Formula  Space group  System  Method  Remark  Result
H-terminated Si0.5Ge0.5(100)-(2×1) (one H per dimer atom)  -  band of the Hf-Si stretch of Si bonded to three Ge and Hf (mixed with the motion of the slab's own bonds; Hf-Cl stretch of Cl bonded to Hf; one mode per cell) at the reacting site after the step Si-H* + HfCl4 → Si-HfCl3* + HCl, 1.2 nm² per periodic cell  rev-vdW-DF2  not checked against measurements; one random arrangement of the alloy; the product may have lower forms; less sure, as it couples to atoms that were held  IR band intensity per simulation cell (electric field along the surface normal) 5.4 km/mol
HfO2  Pca21  C on O's site, charge +3, spin 1/2, on the O site with 4 Hf at a mean 2.18 Å, about C1 symmetry, nucleus: Hf with 7 O at 2.03 to 2.28 Å, 4.77 Å from the atom with the most spin  HSE  the electron may be partly the host's own; the isotropic part lacks core polarization  ¹⁷⁷Hf principal hyperfine coupling constant (smallest in magnitude) 11.1 MHz; hafnium-177 hyperfine interaction tensor eigenvalue with the middle absolute value 11.4 MHz; largest-magnitude principal value of the ¹⁷⁷Hf hyperfine tensor 13.2 MHz
clean Pt(111) surface  -  C atom (in C8H10O2Ru; bonded to 3 H and C; one of 2 alike) of the adsorbed product of the step Ru(dmbd)(CO)3 → Ru(dmbd)(CO)2* + CO* (dmbd = 2,3-dimethylbutadiene), surface concentration Γ = 0.94 nm⁻²  RPBE ΔSCF on r²SCAN+rVV10 geometries  not checked against measurements; the program warned about the relaxation's electronic state; the product may have lower forms  core-level C 1s binding-energy shift (relative to C bonded to 3 H and C in gaseous Ru(dmbd)(CO)3, after adding the adsorbate-free surface's work function) -1.15 eV
RuCp2 adsorbed on Si(110), with one H on each top Si atom  -  non-dissociative adsorption, θ = 0.80 nm⁻²  ωB97M-V//r²SCAN+rVV10  not checked against measurements  E_ads (negative for stable adsorption) -0.49 eV
SiF2(CH3)2* → SiF(CH3)2* + F* on Ru(0001)  -  -  r²SCAN+rVV10//rev-vdW-DF2  not checked against measurements  energy of reaction with all species adsorbed separately 0.17 eV
hexagonal close-packed titanium  -  at the r2SCAN equilibrium geometry  HSE  the lattice has imaginary phonons at 295 K in one or more functionals  average Fermi velocity 4.78 ×10⁵ m/s
amorphous InGaZnO4 quenched at 270 K/ps  -  O atom (bonded to 1 In and 2 Ga; 3.98 Å from the defect) at interstitial H (charge -1; as a hydroxyl; nearest metals Ga at 2.5 Å, Ga at 2.6 Å, Zn at 2.6 Å, In at 2.7 Å and Ga at 2.8 Å)  HSE06 on r²SCAN geometries  such values missed their lab check; a learned potential made the glass; it may ionize in a larger cell; metals trap two of the electrons, and in HSE06 such forms are almost never as stable as charge +1; includes a lasting rearrangement of the glass; the sign means little, as η is near 1  electric quadrupole coupling constant C_Q of the O-17 nucleus 5.19 MHz
one Ne atom on free-standing monolayer 1T-HfS2 with one S vacancy in the upper face  -  -  HSE06-D3(BJ) on r²SCAN+rVV10 geometries  r2SCAN+rVV10 missed its lab check on the few such cases measured; partly strain, at r2SCAN+rVV10's lattice constant  permeation transition-state energy relative to the gas phase 3.64 eV; barrier to pass through the sheet from its physisorption well on the upper side 3.70 eV